Computed values

Crystal	System	Method	Remark	Gibbs energy barrier at 25 °C (largest rise from the reactants or any minimum reached first) [kJ/mol]	Log10 of the Eyring rate per bond in s⁻¹ (25 °C, 1 mol/L of etchant)
H3PO4-assisted hydrolysis of the Si–O bond in SiF3-OH in water	3 further explicit waters, etchant at 1 mol/L, associative path	PBE0-D3(BJ)/SMD//B3LYP-D4	this method missed its lab check	36.6	6.4